First-principles data

crystal, system, functional, remark, "ε(+2/0) − E_VBM, Ge [eV]", "ε(+1/0) − E_VBM, Ge [eV]", "ε(0/-1) − E_VBM, Ge [eV]", "ε(0/-2) − E_VBM, Ge [eV]", "ε(-1/-2) − E_VBM, Ge [eV]"
O-vacancy defect near the interface between GeO2 and Ge(001), "0.9 Å into the amorphous GeO2 from interface 2, at a site bonded to 2 Ge", HISS, one site in one model; one charge is only metastable; the same calculation in HSE06 missed its lab check, -0.87, -1.78, 2.42, 1.70, 0.97